Simulation summary

At the r²SCAN+D3(BJ)+SOC level, the point defect Ti$_\text{Hf}$ in HfRhCuZn in F$\bar{4}$3m (1/8 substitution) (remark: doubtful: it includes the strain energy of another functional's geometry) shows a substitutional energy of 0.07 eV. According to HSE12s, the (010) facet of Li$_2$ZrO$_3$ in Cmmm (thickness t = 4.7 Å) has an EA of 1.54 eV. At the DFT-PBEsol level, the (100) facet of PdCuIn$_4$ in I422 (thickness t = 13.2 Å) shows a density of states within about 0.2 eV of the Fermi energy of 0.443 states/eV per atom. At the SevenNet-0 (machine-learned potential) level, the (10-10) surface of MgIrGe in P-62m (11.4 Å film) shows a specific surface energy of 1.10 J m⁻². At the DFT-PBEsol level, the (110) facet of CuInSn in F$\bar{4}$3m (thickness t = 13.4 Å) shows a specific surface energy of 0.69 J m⁻². According to HSE06+D3(BJ), the point defect Te$_\text{Se}$ (site 1 of 2) in 4H(b)-TaSe$_2$ (1/24 substitution) has a density of states within about 0.4 eV of the Fermi energy of 0.424 states/eV per atom. According to TASK, the point defect Ir$_\text{Se}$ (site 1 of 2) in gamma-InSe (25% Ir substitution) has a calculated HOMO-LUMO gap of 0.000 eV. At the DFT-r2SCAN level, the (10$\bar{1}$0) facet of Ni$_5$Al in P$\bar{6}$2m (thickness t = 3.7 Å) shows a specific surface energy of 2.47 J m⁻². At the DFT-r2SCAN level, the (010) surface of Rh3GeBi2 in Cmc21 (10.1 Å film) (remark: doubtful: the cell, or its vacuum, may be too small for this result) shows a density of states within about 0.2 eV of the Fermi energy of 0.493 states/eV per atom. According to DFT-HSE06, the point defect Cl$_\text{Te}$ (4-fold site) in ordered In$_{0.5}$Ga$_{0.5}$S$_{0.5}$Te$_{0.5}$ in Pm (1/8 substitution) has a calculated largest gap near E$_F$ of 0.715 eV and a calculated HOMO-LUMO gap of 0.000 eV. At the vdW-DF level, the (010) facet of monoclinic NiWO$_4$ (thickness t = 11.2 Å) (remark: not the ground state) shows a largest atomic spin magnetic moment of 1.574 μ_B. At the PBEsol+DMFT level, Ti2SiN in R-3m shows a largest paramagnetic-state d-shell local moment at long times of 0.133 μ_B, a highest instantaneous on-site magnetic moment of the d electrons of 1.557 μ_B and a quasiparticle mass enhancement of 1.180.